Simulation summary

compound  symmetry  case  method  remark  result
cubic yttrium lutetium nickel antimonide YLu3Ni4Sb4  P-43m, no. 215  at 3 GPa  PBEsol  -  volume per atom 19.4 Å3/atom
GeSb2Se2Te2  -  two-dimensional crystal, +2.25% uniaxial strain along a shortest lattice vector  PBEsol  doubtful: the k-points may have missed a band edge, or a crossing of bands  conduction band minimum below the vacuum level 5.13 eV
orthorhombic ordered Hf0.25Ti0.75Si2  C222, no. 21  -1% biaxial strain in the (001) plane  LDA  -  d_max from Si to its first coordination shell 3.228 Å; strain perpendicular to the (001) plane 0.438 %
Sn2ZnO3  Cmm2  -  r2SCAN+D3(BJ)  -  cell parameter a 5.386 Å; unit-cell parameter b 16.16 Å; lattice parameter c 4.672 Å; crystallographic density D_x 5.729 g/cm³; mean distance to the closest neighbouring atom 2.067 Å; shortest Sn–neighbor distance in the first coordination shell 2.200 Å